r2SCAN+rVV10 run on amorphous MgAl2O4, one Ne atom, at one cell's lowest site, centred 2.46 Å from the nearest atom of the undisturbed glass, closest contact Ne to Al 2.51 Å, at rest (remark: a learned potential made the glass) finished: highest harmonic vibrational wavenumber of the guest in the rigid glass = 240 cm^-1, ω_harm of the guest (2nd highest mode, fixed host) = 190 cm^-1, 3rd highest harmonic frequency from the guest-only partial Hessian = 140 cm^-1
r2SCAN+rVV10 run on glassy As2Se3, one CH4 molecule, at rest in the lowest-energy site of one cell, centered 2.72 Å from the nearest atom of the pristine glass, shortest contact H–Se 3.02 Å (remark: a learned potential made the glass) finished: highest harmonic vibrational wavenumber of the guest in the rigid glass = 3110 cm^-1, ω_harm of the guest (2nd highest mode, fixed host) = 3110 cm^-1, 3rd highest harmonic frequency from the guest-only partial Hessian = 3110 cm^-1, harmonic vibrational frequency of the guest's 4th highest mode with the glass atoms frozen = 2980 cm^-1, harmonic vibrational frequency of the guest's 5th highest mode with the glass atoms frozen = 1520 cm^-1, harmonic vibrational frequency of the guest's 6th highest mode with the glass atoms frozen = 1520 cm^-1